We ran r²SCAN+D3(BJ)-ATM on PtS2 (space group P-3m1) (-0.8% biaxial strain in the (0001) plane) (remark: doubtful: it relaxed to a cell whose proportions differ from the given one's by over 8%) and found that its lowest zone-centre optic mode frequency (negative when imaginary) is 306.2 cm⁻¹.